First-principles data

2H-tungsten diselenide in P63/mmc, hexagonal; r2SCAN+rVV10; ρ: 9.00 g/cm3; decomposition energy ΔEd (compound minus competing phases): 8 meV atom⁻¹; cohesive energy of the solid: 5.21 eV atom⁻¹; vs lab value: density 9.2 g/cm³, cohesive energy 5.13 eV per atom (heats of formation)
GeSi3 in I-42d; r²SCAN; bulk modulus B: 91 GPa
monoclinic VKCl6 in C2/c, monoclinic, (111) facet; r2SCAN+rVV10; surface energy per unit area: 0.17 J/m^2
Rb3LiBr4 in Pmmn; r2SCAN+rVV10; volume per atom: 35.2 A^3/atom
cubic Bi4BaK3O12 in Im-3m, cubic; r2SCAN+rVV10, from the Fermi surface; average Drude plasma frequency: 3.16 eV
rhombohedral Ta3Zr2C4O in R-3m, rhombohedral; r²SCAN; ρ: 11.23 g/cm3; decomposition energy ΔEd (compound minus competing phases): 86 meV atom⁻¹; cohesive energy of the solid: 8.05 eV atom⁻¹; DOS at the Fermi level: 0.34 per eV per atom
monoclinic Mo2BiLu3O12 in P2/c, monoclinic; r2SCAN+U; volume per atom: 12.3 A^3/atom
LaLuWB6 in Pbam; r²SCAN; ρ: 9.17 g/cm3; decomposition energy ΔEd (compound minus competing phases): 52 meV atom⁻¹; cohesive energy of the solid: 6.50 eV atom⁻¹; DOS at the Fermi level: 0.17 per eV per atom